Simulation summary

| Compound | Symmetry | Functional | Remark | ΔE_mix vs. P2 CdZn2SeTe2 and P2 HgZn2SeTe2 [meV/atom] |
|---|---|---|---|---|
| Zn4HgCdSe2Te4 | #3 | PET-OMat-S (machine-learned potential) | doubtful: the cell and its end members may not have kept one structure | 0.263 |